Calculated properties

* Sc6PtCu26Al3(001) surface [P-4m2, tetragonal]: r²SCAN surface energy 1.75 J/m^2
* GeSiB5(021) surface [Cm, monoclinic]: r²SCAN (remark: may be polar) surface energy 2.51 J/m^2
* PbCdBr4 [P212121], (201) surface: r2SCAN+rVV10 surface energy 0.25 J/m^2
* A15 Mo3Pt(321) surface: r²SCAN surface energy 2.89 J/m^2
* ZnAl2GeAs4 [I-42m], (103) surface: r²SCAN surface energy 0.87 J/m^2
* Ni2Ga2Si(01-12) surface [P3m1, trigonal], spin-unpolarized: r²SCAN surface energy 1.35 J/m^2
* LaBN2(01-12) surface [R-3c, rhombohedral]: r2SCAN+rVV10 surface energy 1.41 J/m^2
* CaPbMgTe3(11-20) surface [P3m1, trigonal]: r2SCAN+rVV10 surface energy 0.61 J/m^2
* MnAlSi(10-1) surface [C2/c, monoclinic], spin-unpolarized: r²SCAN surface energy 2.16 J/m^2
* FeCo2Si3(101) surface [P2_12_12_1, orthorhombic]: r²SCAN surface energy 2.08 J/m^2
* Co2AlSi3 [Pn-3m], (111) surface, no spin: r²SCAN surface energy 1.68 J/m^2
* NaY2Rh2O7(201) surface [Cmc2_1, orthorhombic]: r2SCAN+rVV10 (remark: may be polar) surface energy 1.57 J/m^2
* NaTa3N4(01-12) surface [P-3m1, trigonal]: r²SCAN surface energy 1.30 J/m^2
* CdGa2SnN4(110) surface [I-4, tetragonal]: r²SCAN (remark: may be polar) surface energy 1.81 J/m^2
* YVO3(100) surface [Pnma, orthorhombic]: r²SCAN surface energy 1.64 J/m^2
* Ge3Mo2O9 [P-1], (10-2) surface: r2SCAN+U (remark: may be polar) surface energy 1.35 J/m^2
* Bi2Ge2O7(210) surface [Fd-3m, cubic]: r²SCAN surface energy 0.75 J/m^2
* BaAu3Ga4 [P4/mmm], (211) surface: r²SCAN surface energy 0.78 J/m^2
* Cu6Sn5 [C2/c], (021) surface: RPBE surface energy 0.63 J/m^2
* GaSbO3(0001) surface [R-3, rhombohedral]: r²SCAN surface energy 0.03 J/m^2
* Co2Pt6B(311) surface [Fm-3m, cubic]: r²SCAN surface energy 1.74 J/m^2
* ordered Sc0.5Al0.5N(11-20) surface [P3m1, trigonal]: r²SCAN surface energy 1.98 J/m^2
* CaPoO3 [Pnma], (010) surface: r²SCAN surface energy 0.75 J/m^2
* PbLa2S4(112) surface [I-42d, tetragonal]: r²SCAN surface energy 0.57 J/m^2
* Ba3Sr9Bi4I6Br6(100) surface [P4/mmm, tetragonal]: r²SCAN surface energy 0.26 J/m^2
* AcGe3(101) surface [I4/mmm, tetragonal]: r²SCAN surface energy 0.71 J/m^2
* α-iron sesquioxide(11-20) surface: r2SCAN+U+rVV10 surface energy 1.75 J/m^2 [measured: Fe2O3 (R-3c): mean surface energy 1.357 J/m²]
* Cd6ZnSb2Te4 [C2], (106) surface: r2SCAN+rVV10 surface energy 0.40 J/m^2
* Be4ON2 [R3m], (11-20) surface: r2SCAN+rVV10 surface energy 1.97 J/m^2
* tantalum monosulfide(112) surface [P4/nmm, tetragonal]: r2SCAN+rVV10 surface energy 0.60 J/m^2
* TiVMoN3(11-22) surface [P-6, hexagonal]: r²SCAN surface energy 2.29 J/m^2
* germanium(II) bromide(001) surface [Pnma, orthorhombic]: r2SCAN+rVV10 surface energy 0.09 J/m^2